crystal, symmetry, system, functional, remark, result
W, Im-3m, "Ru diffusion by exchange with a vacancy, on W's site, paired with a vacancy of W", r²SCAN, -, Bader atomic charge of ruthenium in the transition-state configuration -0.80 e; Ru magnetic moment at the saddle point 0.0 Bohr magnetons; relaxation volume ΔV_rel at the transition state -6.9 Å3; d_min(Ru-W) at the TS 2.65 angstrom
gas-phase reaction e + ZnCl2(PH3) → ZnCl(PH3) + Cl⁺ + 2e, -, -, ωB97M-V//ωB97X-D3(BJ), not checked against measurements, 0 K thermochemical threshold energy 17.54 eV